First-principles data

Within r2SCAN meta-GGA, RuFe2Nb9 [C2/m] (ε_biax = +1% in the (001) plane) (remark: without LO-TO splitting) is found to have a highest phonon wavenumber at q = 0 (without LO–TO splitting) of 265 cm^-1.